Calculated properties

compound  space group  system  functional  remark  result
surface-bound Ni(CH₂CHCH₂)₂ on aluminum-terminated NiAl(100)  -  -  r2SCAN+rVV10//rev-vdW-DF2  the same calculation in rev-vdW-DF2 missed its lab check on binding energies  Gibbs adsorption energy within the harmonic approximation at 200 °C and 10 Pa -2.59 eV; Gibbs adsorption energy within the harmonic approximation at 300 °C and 10 Pa -2.29 eV; Gibbs adsorption energy within the harmonic approximation at 400 °C and 10 Pa -2.00 eV
theta-alumina  -  Mg–Mg defect pair (MgAl–MgAl), charge +1, spin 3/2, on the Al site with 4 O at a mean 1.77 Å and the Al site with 6 O at a mean 1.93 Å, about C1 symmetry, nucleus: O with 3 Al at 1.79 to 1.97 Å, 4.74 Å from the atom with the most spin  r2SCAN on HSE06 geometries  in a test radical the isotropic part was over 25% off the all-electron value  isotropic part of the ¹⁷O hyperfine tensor -20.4 MHz; anisotropic part b of the ¹⁷O hyperfine interaction (A∥ = a_iso + 2b) -15.9 MHz
reaction AlH3(N(CH3)3)* → AlH3* + N(CH3)3* on Al/Sc-terminated Al3Sc(111) precovered with 2.5 acac per nm²  -  2.03 nm² cell, acac: acetylacetonate  harmonic transition-state theory on optB88-vdW//rev-vdW-DF2  the same calculation in rev-vdW-DF2 missed its lab check on clean surfaces' barriers; the barrier may be too high, as the path starts above the reactants' lowest state; may be too fast, as any rise to the separated fragments isn't counted  log10(reaction probability per collision from the gas) at 300 °C, site blocking by the layer ignored -8.3
freestanding ZrO₂ membrane with (111) faces and 6 cation layers, derived from the polar oIII polymorph (Pca2_1)  -  polar axis c, with 1 × (OH⁻ added on the positive face and H⁺ added on the negative face), doped with 2 Y for Zr and 1 O vacancy per 46 Å² cell, dopants in the middle layers  LDA on r2SCAN+rVV10 geometries  not checked against measurements  energy to dissolve bixbyite Y₂O₃ in the host and precipitate monoclinic ZrO₂ 0.129 eV per Y
AgSbP₂S₆ monolayer with the CuInP₂S₆ prototype structure  -  relaxed from a polar start  HSE06 on r2SCAN+rVV10 geometries  not checked against measurements; it has no polar well  valence-band maximum (VBM) aligned to the vacuum above the slab (at a fraction 0.47 of the Γ→M line) -6.366 eV; CB edge position (K point) vs. top vacuum level -3.964 eV
titanium disilicide  Cmcm, orthorhombic  K in solid solution, rich limits set by the pure elements or spontaneous vacancies, ignoring other compounds  RPBE on r2SCAN geometries  the same calculation in r2SCAN missed its lab check  Ti-rich equilibrium activation enthalpy of diffusion via V_Si, with its most stable site as the zero of energy 0.34 eV; activation energy for Si-vacancy-mediated diffusion at equilibrium under Si-rich conditions, referenced to the most stable site 1.96 eV
amorphous 1:4:1 indium-gallium-zinc oxide  -  In atom (bonded to 6 O; 3.67 Å from the defect) at interstitial H (charge -1; as a hydroxyl; nearest metals Ga at 2.5 Å, Ga at 2.6 Å, In at 2.8 Å, Ga at 2.8 Å and Ga at 3.6 Å)  LAK on r2SCAN geometries  such values missed their lab check, which had only other elements; a learned potential made the glass; metals trap two of the electrons, and in HSE06 such forms are almost never as stable as charge +1  C_Q(¹¹⁵In) -146 MHz
BH₂ adsorbed on a (101̄5) ruthenium surface already carrying 1.8 acetylacetonate groups per square nanometer  -  1.69 nm² cell, acac: acetylacetonate  rev-vdW-DF2  this method missed its lab check on clean surfaces; the clean surface's cell may differ in width  change in adsorption energy relative to the clean surface (positive = weaker binding) -0.35 eV
a single Au adatom at a B step (with a triangular microfacet) of Pt(111)  -  -  r2SCAN+rVV10  this method missed its lab check on metal adatoms; the slab's magnetism may be an artefact  adsorption energy at the base of the step, with respect to an isolated atom (negative means binding) -3.902 eV
clean (0001) surface of cobalt  -  C atom (bonded to O and 2 C, and to Co of the surface) of intact adsorbed acetone, coverage 1.19 per nm²  RPBE ΔSCF on r2SCAN+rVV10 geometries  -  C 1s core-level binding energy (CLBE, Fermi-level reference, aligned to one measured peak) 285.05 eV
titanium nitride  Fm3̄m, cubic  open step (edge ∥ [112̄]) on the (111) surface (N termination), unreconstructed, one layer high  r2SCAN+rVV10 on rescaled PBEsol geometries  this method missed its lab check; may include a rearrangement that the flat terrace's cell can't make; the unreconstructed terrace may be unstable against steps; a single point with large forces left, so relaxing it would change the energy  isolated-ledge energy per unit length extrapolated from vicinal surfaces with 4.5–13.4 Å wide terraces -261.0 meV/Å
the reaction Al(C2H5)3* → Al(C2H5)2* + C2H5* on Al-terminated RuAl(100) precovered with 1.9 chd per nm²  -  1.61 nm² cell, chd: 1,3-cyclohexadiene  r2SCAN+rVV10//rev-vdW-DF2  the same calculation in rev-vdW-DF2 missed its lab check on clean surfaces' barriers; the barrier may be too high, as the path starts above the reactants' lowest state  energy barrier for the surface reaction from the adsorbed initial state 1.37 eV; apparent activation energy relative to the gas-phase reactant -0.57 eV